Compound & Symmetry & Case & Theory & Remark & Top optical phonon [cm-1] \\
\hline
intermetallic Mo$_{2}$Ni & I4/mcm & fixed Ta$_{2}$Ni cell & r2SCAN & without LO-TO splitting & 294 \\